Computed values

r2SCAN predicts that H diffusing interstitially in C-type scandium(III) oxide (path: the lowest for long-range travel, charge -1) (remark: a rival form or path lies close; it may have changed its form; not checked against measurements) has a migration barrier at +2% biaxial strain in the (001) plane in the most favourable orientation of 1.363 eV.